First-principles data

- HfZrZn2 in P4/mmm, neutral C interstitial, 32-atom cell, from the pure elements: DFT-PBEsol formation energy 0.19 eV
- Cd3PbSe2Te2 in No. 8, antimony substitutional on selenium (4-fold site), site fraction 1/8: DFT-PBEsol theoretical E_LUMO − E_HOMO 0.000 eV
- A15 V3Pd in Pm-3n, As substituting for Pd, 1 in 8: DFT-PBEsol substitution energy -1.58 eV
- CoMn4Ti5 in No. 123, (110) surface plane, 8.3 Å slab: r2SCAN+rVV10 (remark: doubtful) average DOS within approximately ±0.2 eV of the Fermi level 0.861 states/eV per atom, spin polarisation near the Fermi level -37.78 %, largest local magnetic moment (spin contribution) 3.377 Bohr magnetons
- Co2CaSiGe in No. 107, neutral interstitial nitrogen atom, 25 atoms per supercell: DFT (LDA) average DOS within approximately ±0.4 eV of the Fermi level 0.550 states/eV per atom
- ZnCaP in No. 12, (001) surface plane, 6.3 Å slab: DFT-HSE06 electron affinity χ 1.80 eV
- VY2AsO8 in No. 119: DFT-HSE06 (remark: doubtful: two programs disagree under PBEsol) shortest nearest-neighbor distance 1.690 angstrom
- ZnPb3STe3 in No. 38, (010) surface plane, 11.8 Å slab: DFT-HSE06 ionization potential 5.18 eV
- Ga2S2Te in No. 109, rhodium substitutional on gallium, site fraction 1/16: DFT (LDA) theoretical largest energy gap near the Fermi level 0.796 eV, theoretical E_LUMO − E_HOMO 0.796 eV
- W2SeTe3 in Pm, sheet, 2 layers: r2SCAN+D3(BJ) (remark: doubtful) electron work function 4.43 eV
- linzhiite (FeSi2), antimony substitutional on silicon, site fraction 1/36: optB88-vdW average DOS within approximately ±0.4 eV of the Fermi level 0.463 states/eV per atom
- ScY5Sb6 in No. 12, neutral yttrium vacancy (site 1 of 3), 36 atoms per supercell: vdW-DF2 average DOS within approximately ±0.4 eV of the Fermi level 0.288 states/eV per atom
- Mo3TaSe6Te2 in No. 8, neutral tellurium on the molybdenum site (site 1 of 3), 24 atoms per supercell: DFT-r2SCAN (remark: doubtful: the average over energy may be far from the value at the Fermi level itself, and can even change the other way) average DOS within approximately ±0.4 eV of the Fermi level 0.221 states/eV per atom
- MnAg3Se4 in I-42m, Re substituting for Mn, 1 in 4: MACE-MPA-0 (machine-learned potential) substitution energy 1.26 eV
- Al2Mo5Ti in No. 166: DFT (LDA) average DOS within approximately ±0.4 eV of the Fermi level 1.122 states/eV per atom
- Ni7In3 in C2/m, (100) surface, 13.0 Å film: DFT-r2SCAN γ_surf 1.49 J/m^2
- Hg2As3Br in No. 15, (100) surface plane, 8.0 Å slab: HISS electron affinity χ 3.49 eV
- Sn3AgAu4Sr2 in No. 115: DFT-r2SCAN average DOS within approximately ±0.4 eV of the Fermi level 0.361 states/eV per atom
- Au2Pd2V in No. 139, (110) surface plane, 5.9 Å slab: DFT-r2SCAN average DOS within approximately ±0.2 eV of the Fermi level 0.841 states/eV per atom
- Rb2TeO4 in No. 139, neutral interstitial fluorine atom, 35-atom host supercell, chemical potentials taken from the elemental phases: DFT-r2SCAN formation energy -0.10 eV
- InNaK2Sb2 in No. 64, neutral indium vacancy, 24 atoms per supercell: DFT-PBEsol (remark: doubtful: the moment doesn't fit the electron count, so bands are partly filled on this k-mesh) net spin magnetization integrated over the cell 2.334 Bohr magnetons, largest local magnetic moment (spin contribution) 0.273 Bohr magnetons
- stannite Cu2CdSnS4 in I-42m, Pt substituting for Cd, 1 in 4: HISS (remark: doubtful: the run may have ended in a false, metastable or unconverged electronic or spin state) theoretical largest energy gap near the Fermi level 0.207 eV, theoretical E_LUMO − E_HOMO 0.000 eV [experiment: undoped Cu2CdSnS4 (I-42m): band gap = 1.37 eV]
- Pt2Rh5 in No. 139: PET-OMat-S (machine-learned potential) (remark: without LO-TO splitting) highest optical phonon frequency at Γ 219 1/cm
- W2NaRb3O8 in No. 164, chlorine substitutional on oxygen (2-fold site), site fraction 1/24: r2SCAN+rVV10 (remark: doubtful: differences from other cells or methods may come from unequal k-meshes, smearings or other settings) largest local magnetic moment (spin contribution) 0.273 Bohr magnetons
- BaAg3Sn in I4mm: DFT-HSE06 average DOS within approximately ±0.2 eV of the Fermi level 0.319 states/eV per atom
- SnPbAg2Cl6 in No. 146, neutral silver vacancy (site 1 of 2), 30-atom host supercell, chemical potentials taken from the elemental phases: r2SCAN+rVV10 formation energy 0.76 eV
- PdMoWV in No. 107: r2SCAN+SOC (remark: doubtful: the average over energy may be far from the value at the Fermi level itself, and can even change the other way) average DOS within approximately ±0.4 eV of the Fermi level 0.669 states/eV per atom
- Sn8Pb2SeSTe8 in No. 65: DFT-PBEsol mixing energy relative to PbSn4SeTe4 and PbSn4STe4 in the I4/mmm structure 0.156 meV per atom
- YZrCo2 in P4/mmm, (110) surface, 6.8 Å film: DFT-HSE06 (remark: doubtful) electron work function 3.67 eV
- Al3Mo4 in No. 139: DFT-r2SCAN average DOS within approximately ±0.4 eV of the Fermi level 0.494 states/eV per atom
- TiLaO3 in No. 12, (001) surface plane, 5.8 Å slab: AM05 electron affinity χ 1.55 eV
- Ba2SrCa in F-43m, Cd substituting for Ca, 1 in 8: DFT-r2SCAN average DOS within approximately ±0.4 eV of the Fermi level 1.374 states/eV per atom